Calculated properties

formula & symmetry & method & V/N [Å³/atom] \\
\hline
tetragonal Sr₂ZnP₂ & I4/mmm, No. 139 & PET-MAD-S 1.6 (machine-learned potential) & 30 \\